Computed values

- HgP2 in P43212: r2SCAN meta-GGA cell volume per atom 23.0 A^3/atom
- AgW7Se16 in Cm: HSE06 hybrid DFT calculated band gap 0.00 eV